Calculated properties

According to HSE06 hybrid DFT, the (100) surface of Li2HgSiSe4 [I-42m] (5.7 Å film) has a surface energy of 0.46 J m-2.
According to HSEsol, the (010) surface plane of monoclinic CdSnO<sub>3</sub> [P2<sub>1</sub>/m] (9.8 Å thick film) (remark: doubtful: it includes the strain energy of another functional's geometry) has a surface energy of 1.21 J m-2.
According to DFT (PBEsol), the (11-20) surface plane of trigonal Y<sub>3</sub>AsS<sub>2</sub> [P-3m1] (3.9 Å thick film) has a surface energy of 1.22 J m-2.
At the HSE06 hybrid DFT level, the (010) surface plane of monoclinic K<sub>2</sub>PbSeTe [P2<sub>1</sub>/m] (11.3 Å thick film) shows a surface energy of 0.19 J m-2.
At the SOGGA level, the (10-10) surface plane of hexagonal CoAl<sub>6</sub>Ge<sub>2</sub> [P-62m] (11.5 Å thick film) (remark: doubtful: it includes the strain energy of another functional's geometry) shows a surface energy of 1.02 J m-2.
At the PET-OMat-S (machine-learned potential) level, the (110) surface plane of cubic NiCuAl<sub>2</sub> [Fm-3m] (10.3 Å thick film) shows a surface energy of 1.24 J m-2.
At the r2SCAN meta-GGA level, the (110) surface plane of tetragonal GeSiC [I4<sub>1</sub>md] (7.1 Å thick film) shows a surface energy of 1.34 J m-2.
At the r2SCAN meta-GGA level, the (10-10) surface of Sc2PdGa3 [P63/mmc] (9.1 Å film) shows a surface energy of 1.22 J m-2.
According to r2SCAN meta-GGA, the (010) surface plane of monoclinic Ga<sub>2</sub>AlAsSe<sub>3</sub> [Cm] (9.7 Å thick film) (remark: doubtful: the cell's symmetry or starting geometry may have kept it from a lower structure) has a surface energy of 0.50 J m-2.
According to r2SCAN meta-GGA, the (100) surface plane of tetragonal NbVB [I4/mmm] (8.2 Å thick film) has a surface energy of 3.39 J m-2.
According to DFT (PBEsol), the (10-10) surface plane of trigonal Au<sub>3</sub>CuIn<sub>2</sub>Sn<sub>6</sub> [P-3m1] (3.8 Å thick film) has a surface energy of 0.57 J m-2.
At the DFT (PBEsol) level, the (110) surface of RuIr2Co [P4/mmm] (7.5 Å film) shows a surface energy of 3.29 J m-2.
At the PET-OMAD-S (machine-learned potential) level, the (001) surface plane of orthorhombic LaPtGe<sub>2</sub> [Cmcm] (11.0 Å thick film) shows a surface energy of 0.90 J m-2.
According to r2SCAN-L, the (001) surface plane of monoclinic CaZnP [C2/m] (18.8 Å thick film) (remark: doubtful: it includes the strain energy of another functional's geometry) has a surface energy of 0.56 J m-2.
According to PET-MAD-S 1.6 (machine-learned potential), the (001) surface plane of tetragonal Ga<sub>2</sub>Al [P4/mmm] (12.2 Å thick film) has a surface energy of 0.70 J m-2.
According to HSE06 hybrid DFT, the (100) surface plane of orthorhombic IrSbS [Pca2<sub>1</sub>] (9.0 Å thick film) has a surface energy of 1.32 J m-2.
According to MACE-MPA-0 (machine-learned potential), the (101) surface of Rh4PtGa5 [P4/mmm] (8.6 Å film) has a surface energy of 1.64 J m-2.
At the DFT-LDA level, the (110) surface plane of cubic AgSnSb [F-43m] (7.1 Å thick film) (remark: doubtful: it includes the strain energy of another functional's geometry) shows a surface energy of 0.62 J m-2.
According to MACE-MPA-0 (machine-learned potential), the (110) surface plane of tetragonal Co<sub>2</sub>Pd<sub>2</sub>Ni [I4mm] (7.4 Å thick film) has a surface energy of 1.85 J m-2.
At the WC level, the (101) surface of La4PdZn [P4/mcc] (4.7 Å film) (remark: doubtful: it includes the strain energy of another functional's geometry) shows a surface energy of 1.03 J m-2.
At the r2SCAN+SOC level, the (10-10) surface plane of trigonal Y<sub>3</sub>PTe<sub>2</sub> [P-3m1] (14.3 Å thick film) shows a surface energy of 1.08 J m-2.
According to DFT (PBEsol), the (110) surface of VPd2Zn [P4/mmm] (3.9 Å film) has a surface energy of 2.03 J m-2.
At the HSE06 hybrid DFT level, the (010) surface plane of orthorhombic MgNi<sub>5</sub> [Cmmm] (10.7 Å thick film) (remark: doubtful: it includes the strain energy of another functional's geometry) shows a surface energy of 1.49 J m-2.
At the DFT (PBEsol) level, the (010) surface of Ge2Si5C [Cm] (9.2 Å film) shows a surface energy of 0.96 J m-2.
At the r2SCAN meta-GGA level, the (111) surface plane of cubic Sc<sub>2</sub>CrH<sub>6</sub> [Fm-3m] (15.0 Å thick film) shows a surface energy of 1.06 J m-2.
According to r2SCAN meta-GGA, the (10-11) surface plane of trigonal BaCa<sub>2</sub>P<sub>2</sub> [P-3m1] (10.8 Å thick film) has a surface energy of 0.51 J m-2.
At the MACE-MPA-0 (machine-learned potential) level, the (100) surface plane of tetragonal CaAu<sub>2</sub>GaAl [P4/nmm] (4.3 Å thick film) shows a surface energy of 0.74 J m-2.
At the HSE03 level, the (101) surface plane of tetragonal Pt<sub>4</sub>GaSn [P4/mmm] (13.7 Å thick film) (remark: doubtful: it includes the strain energy of another functional's geometry) shows a surface energy of 1.20 J m-2.
At the DFT (PBEsol) level, the (100) surface plane of monoclinic NaAuI<sub>3</sub> [C2/m] (11.0 Å thick film) shows a surface energy of 0.07 J m-2.
According to PET-MAD-S 1.6 (machine-learned potential), the (001) surface of Ca5Se4Te [I4/m] (11.9 Å film) has a surface energy of 0.39 J m-2.
According to HSE06 hybrid DFT, the (010) surface plane of monoclinic ordered Ba<sub>0.2</sub>Sr<sub>0.8</sub>O [C2/m] (7.3 Å thick film) has a surface energy of 1.03 J m-2.
At the HSE06 hybrid DFT level, the (100) surface plane of tetragonal PtAg<sub>3</sub> [I4/mmm] (8.1 Å thick film) (remark: doubtful: it includes the strain energy of another functional's geometry) shows a surface energy of 1.06 J m-2.